DFT results

At the transition-state theory on PBEsol level, a single Rh adatom at an A step (with a square microfacet) of Pd(111) (remark: the same calculation in r2SCAN+rVV10 missed its lab check on barriers; the adatom is metastable, as it's lower once it enters or rearranges the surface) shows a rate per path of descending the step by a hop (25 °C) of 0.21 s⁻¹, a rate per path of descending the step by a hop (100 °C) of 88 s⁻¹, a rate per path of descending the step by a hop (250 °C) of 85000 s⁻¹ and a rate per path of descending the step by a hop (400 °C) of 3.9e+06 s⁻¹.
According to transition-state theory on r2SCAN+rVV10 with PBEsol's prefactor, Ag/Ti(0001) (single adatom, B step, triangular microfacet) (remark: this method missed its lab check on barriers) has a rate per path of descending the step by a hop (25 °C) of 17 s⁻¹, a rate per path of descending the step by a hop (100 °C) of 2300 s⁻¹, a rate per path of descending the step by a hop (250 °C) of 640000 s⁻¹ and a rate per path of descending the step by a hop (400 °C) of 1.4e+07 s⁻¹.